HSE06-D3(BJ)//r²SCAN+rVV10 with a ωB97M-V cluster correction gives the reaction O-Ta(NMe2)4* + N2H4 → O-Ta(NMe2)3(NHNH2)* + HNMe2 (co-reactant's ligand exchange; following O-H* + Ta(NMe2)5 → O-Ta(NMe2)4* + HNMe2; the grafted Ta is bonded to one O of the surface) on α-cristobalite SiO2(101) with 4.9 single silanols per nm² (1.63 nm² cell) (remark: not checked against measurements) an adsorption energy before reaction (negative if bound) of -0.74 eV, a reaction energy (from the separated reactants to the separated products) of -0.24 eV, a reaction energy (from the separated reactants to the adsorbed products, before desorption) of -1.24 eV and a desorption energy of the gaseous product of 1.00 eV.
r²SCAN with half a core hole gives an O atom (neighbours Ga at 1.83 Å (which has 4 O), Ga at 1.92 Å (4 O), Ga at 1.96 Å (3 O); 3.3 Å from the defect) at an O vacancy (charge 0; the missing O was bonded to 3 In and 1 Ga; nearest metals Ga at 1.6 Å, In at 2.1 Å, In at 2.6 Å, In at 2.6 Å and Ga at 3.6 Å) in a-InGaO (In:Ga = 1:1) (broadened by 1 eV, energy scale aligned to the experimental peak of ZnO) (remark: not checked against measurements; a learned potential made the glass) a peak cross-section of the O K-edge absorption (the only peak) of 1.21 Mb.
r²SCAN+rVV10//rev-vdW-DF2 predicts that CH2C on η2-CuAl(001), Al/Cu termination, axes chosen so that b < c < a (remark: the same calculation in rev-vdW-DF2 missed its lab check) has a formation energy (against CH4(g) and H2(g)) of 3.31 eV.
r²SCAN+rVV10 gives SnCl4 adsorbed on Si(111)-(1×1)-H with monolayer H termination of the top Si atoms (not dissociated, surface concentration 0.87E14 cm-2) a net Bader charge on the adsorbate of -0.02 e and a vacuum level shift on adsorption of 0.08 eV.
r²SCAN ΔSCF on r²SCAN+rVV10 geometries gives a C atom (in C4H10O2Sb; bonded to 3 H and C; one of 2 alike) of the adsorbed product of the step N-H* + Sb(OEt)3 → N-Sb(OEt)2* + EtOH on β-Si3N4 (0001) facet functionalized with NH2 at 6.0/nm² and NH at 6.0/nm² (coverage 0.67 × 10¹⁴ cm⁻²) (remark: not checked against measurements; the product may have lower forms) an initial-state part of the C 1s shift (relative to C bonded to 3 H and C in gaseous Sb(OEt)3) of -0.38 eV.
HSE06-D3(BJ)//r²SCAN+rVV10 gives the etch step (*Ge)2GeH2 + H(g) → (*Ge)GeH3 + *Ge• (H• breaking the Ge-Ge back bond; once the site has reacted with 1 H2) on Ge(111), with one H on each top Ge atom (1.25 nm² cell) (remark: not checked against measurements; includes the relief of any strain from the step before) a reaction energy (from the separated reactants to the product) of -1.24 eV.
DD-PBE0 gives interstitial H in amorphous Ga-Sn-Zn oxide (Ga:Sn:Zn = 1:2:4) (mean over sites) (remark: a learned potential made the glass; not checked against measurements; a larger cell would probably lower r2SCAN's barrier at some sites) a lowest single-hop barrier (charge -1, from H on metal to a hydroxyl) of 0.95 eV.
PBEsol (partly with r²SCAN force constants) + T-matrix and Boltzmann transport gives C at an interstitial site in ZnO (charge state +1, 1 unpaired electron, free-carrier scattering neglected, defect concentration 1 × 10²⁰ cm⁻³) (remark: the same calculation in r2SCAN missed its lab check on dopants that give free carriers; the defect's scattering is probably a little low; leaves out scattering by the defect's spin or reorientation; from a small supercell, whose images affect the defect strongly; rough, as an atom is too loosely held to be harmonic) a mean phonon-defect scattering rate (1.5 THz) of 7.7 ns⁻¹, a mean phonon-defect scattering rate (2 THz) of 57 ns⁻¹, a mean phonon-defect scattering rate (3 THz) of 67 ns⁻¹ and a mean phonon-defect scattering rate (4 THz) of 59 ns⁻¹.
HSE06-D3(BJ)//r²SCAN+rVV10 gives the reaction Al(N2H4)* + N2H4(g) → Al(N2H4)2* at a top Al atom (originally bonded to 3 F and 3 O) on fluorinated alpha-Al2O3(0001), 10.2 F/nm² (surface: rebuilt, cell area: 1.37 nm²) (remark: not checked against measurements; a state may be metastable; the surface has many rebuilt forms, and lower ones may exist) a reaction energy of the ligand's uptake of -1.48 eV.
HISS predicts that the fluorine-on-oxygen substitutional defect in InGaZnO4 (amorphous) (at an O position whose bonds measured 1.83 and 1.85 Å to Ga and 1.96 Å to Zn before the defect was introduced) (remark: a learned potential made the glass; not checked against measurements; one site in one model; includes a lasting rearrangement of the glass) has a Fermi level, counted upwards from the conduction band minimum, at which the ion takes two electrons and parts into a neutral O vacancy and a distant ion (charge +1) of -0.05 eV.
PBEsol ΔSCF on HSE06 geometries gives a Si atom (bonded to 4 O at 1.58 to 1.62 Å; 3.8 Å from the defect's centre; 3.3 Å into the amorphous SiO2 from the other interface) at interstitial C (charge +2; 3.9 Å into the amorphous SiO2 from the interface) in a stack of SiO2 film on (11-20)-oriented 4H-SiC (remark: atoms' shifts narrowly missed their lab check; one small model of the interface; includes a wider rearrangement of the stack; not converged with the cell's size; the frozen core made Si's shifts 12% too large in test molecules) a core-level Si 2p binding-energy shift (relative to the same atom without the defect) of 0.16 eV, an initial-state part of the Si 2p shift (relative to the same atom without the defect) of 0.16 eV and a final-state (screening) part of the Si 2p shift (relative to the same atom without the defect) of 0.00 eV.
harmonic transition-state theory on optB88-vdW//rev-vdW-DF2 gives the dissociation of adsorbed HCOOH into adsorbed HCO and adsorbed OH on Rh(111) bearing 1.9 acetylacetonate ligands per nm² (1.57 nm² cell, acac: acetylacetonate) (remark: the same calculation in rev-vdW-DF2 missed its lab check on clean surfaces' barriers) a log10 of the forward rate constant in s⁻¹ (200 °C) of 8.5, a log10 of the forward rate constant in s⁻¹ (300 °C) of 9.1, a log10 of the forward rate constant in s⁻¹ (400 °C) of 9.6 and a log10 of the backward rate constant in s⁻¹ (300 °C, per site at unit coverages) of 9.1.